{"compound": "PbCdSSe", "space_group": "Cm", "system": "on the lattice of PbHgSSe", "method": "HSE06", "calculated band gap [eV]": 1.21}
{"compound": "HfSb2 (hafnium diantimonide)", "space_group": "Pnma", "method": "HSE06", "calculated band gap [eV]": 0.00}
{"compound": "U2Cu4Sb5", "space_group": "I4/mmm", "method": "PBEsol", "volume [Å³ per atom]": 20.2}
{"compound": "Ti3SbO2", "space_group": "P-3m1", "system": "at p = 3 GPa", "method": "r2SCAN+SOC", "volume [Å³ per atom]": 12.6}
{"compound": "Mg2MoInO6 (magnesium molybdenum indium oxide)", "space_group": "R3", "system": "+1% (0001) biaxial strain", "method": "MS1", "volume [Å³ per atom]": 11.3}
{"compound": "Mo2S3 (molybdenum(III) sulfide)", "space_group": "P21/m", "method": "mBEEF", "calculated band gap [eV]": 0.00}
{"compound": "SrLu2HfO6 (strontium lutetium hafnium oxide)", "space_group": "R-3", "method": "PBEsol", "mean electron effective mass [electron masses]": 0.43}
{"compound": "CsIBr2 (cesium dibromoiodate(I))", "space_group": "P63/mmc", "method": "WC", "remark": "without LO-TO splitting", "highest zone-center phonon frequency [cm⁻¹]": 208}